Calculated properties

Formula; Symmetry; System; Functional; Remark; Result
HfNbSe4; P2/m; sheet, 1 layer; PBE+D3(BJ); -; workfunction 5.0 eV
Mn₂P₂As₃Br₃; P31m; -; rev-vdW-DF2; -; net magnetic moment μ 0.9 μB/atom
Ga4SSe3; Cm; -; PBE+D3(BJ); -; average electron effective mass 0.14 m_e
La₂Sb; I4/mmm; Pb substitutional on Sb (Pb(Sb)), 1 out of 10; LDA; -; substitutional energy 1.3 eV
AlCu; -; (11-20) film, about 10 Å thick, with Sn for the outermost Al; PBEsol; -; "average nearest-neighbor distance 2.494 Å; thickness d from the bottommost to the topmost atom 9.244 Å; nearest-neighbor distance between a substituted site and the rest of the film 2.657 Å"
Lu₃ScAu₄Sn₄; P4̄3m; -; PBE; -; "theoretical density 10.47 g/cm3; average nearest-neighbor distance 2.854 Å; a 6.624 Å; average distance between Sc and its 4 nearest neighbours 2.824 Å; average distance between Lu and its 4 nearest neighbours 2.883 Å"
MgZn5O6; P3m1; neutral Zn vacancy (site 5 of 5), 36-atom cell; PBEsol; doubtful: the moment doesn't fit the electron count, so bands are partly filled on this k-mesh; "M_tot per cell 1.706 μB; maximum atom-resolved spin moment 0.311 μB"
SnSi₆C₇; R3m; B substitutional on C (B(C)) (site 2 of 7), 4.76% B-doped; LDA; doubtful; "M_tot per cell 0.118 μB; maximum atom-resolved spin moment 0.024 μB"
Cu2CdSnTe2S2; Fmm2; -; PET-OMAD-S (machine-learned potential); -; volume per atom 25 Å³ per atom
indium monotelluride (InTe); C2/m; (110) facet, 16.6 Å thin film; r2SCAN; -; IP 5.3 eV
InGa₃AsPSb₂(010) surface; Cm; 6.3 Å thin film; LDA; -; computed electronic band gap 0.2 eV
WGeSi(110) surface; I4mm; 11.6 Å thin film; r2SCAN; -; DOS within ~0.2 eV of E_F 0.540 states/eV per atom
Al₂MnCu; P4/mmm; -; PBEsol; -; net magnetic moment μ 0.5 μB/atom
Mo₄S₅Se₃; P3m1; -; PBE+D3(BJ); -; "computed largest spacing between adjacent energy levels near the Fermi level 0.518 eV; computed energy separation between the highest filled and lowest empty states 0.518 eV"
iron antimonate (FeSbO₄); I4₁md; (110) facet, 9.4 Å thin film; PBE; -; E_surf 0.7 J/m2
epsilon-Ag₃Sn(100) surface; Pmmn; 9.6 Å thin film; PBEsol; -; E_surf 0.8 J/m2
germanium diselenide (GeSe₂); I4̄2d; (110) facet, 8.6 Å thin film; PBE; -; E_surf 0.4 J/m2
TiNbN₂; P3m1; -; SevenNet-l3i5 (machine-learned potential); -; lowest zone-center optical phonon frequency (negative if imaginary) 120.4 cm⁻¹
TiZrNTe₂; R3m; isolated sheet, 3 layers thick; PBE+D3(BJ); -; DOS within ~0.2 eV of E_F 0.409 states/eV per atom
Cu3Au-type PdAu₃(111) surface; -; 9.5 Å thin film; PBE; -; workfunction 5.2 eV
Fe6SSe5; Pm; -; rev-vdW-DF2; -; DOS within ~0.4 eV of E_F 0.758 states/eV per atom
AuGa₂; Fm3̄m; -; SevenNet-l3i5 (machine-learned potential); -; "G_Hill 4.04 GPa; Hill Young's modulus E_H 11.88 GPa; C11 75.89 GPa; C12 65.70 GPa; C44 3.45 GPa; isotropic Poisson ratio (VRH) 0.471"
TaNbO₅(010) surface; P2₁/m; 5.8 Å thin film; HSE06@PBE; -; computed electronic band gap 4.3 eV
lithium aluminate (LiAlO₂); P4₁2₁2; (001) facet, 6.3 Å thin film; PBEsol; -; E_surf 1.7 J/m2